Simulation summary

[PBEsol+D3] Mg₂SnSiP₄ (space group I4̄, #82) (remark: doubtful: it includes the strain energy of another functional's geometry): formation energy from the elements = -0.36 eV atom⁻¹
[BEEF-vdW] Ca4BiTeSBr (space group I-4m2) (remark: doubtful): average electron effective mass = 0.44 m0
[Hartree-Fock] GeO (space group Imm2, #44), at 1 gigapascals: theoretical band gap = 8.93 eV
[HSE06] MgZnSSe (space group P63mc): theoretical band gap = 3.10 eV
[PET-OMAD-S (machine-learned potential)] Hf2CSi (space group P63/mmc): elastic modulus C44 = 132.7 GPa, Poisson's ratio ν_H in the Hill approximation = 0.244, longitudinal sound speed in the polycrystalline material = 5.194 km s⁻¹, transverse sound velocity v_t of the polycrystalline aggregate = 3.020 km s⁻¹, Debye characteristic temperature from elastic data = 402.5 K
[GGA-PBEsol] NaCaSeCl (space group R3m): static dielectric constant κ = 9.3
[r²SCAN] GeSi₈C (space group R3m, #160), +1.5% isotropic strain within the (101̄0) plane: length of lattice vector c = 46.62 Å, crystallographic density D_x = 2.728 g cm⁻³, mean nearest-neighbour (NN) spacing = 2.228 Å, distance from silicon to the closest atom in its first coordination shell = 1.925 Å, longest Si bond length in the first coordination shell = 2.421 Å, (101̄0) out-of-plane strain = -0.840 %
[PET-OMAD-S (machine-learned potential)] stannite Cu₂HgGeS₄ (space group I4̄2m, #121), +0.5% isotropic strain within the (110) plane (remark: without LO-TO splitting): ω_max(Γ) = 360 cm-1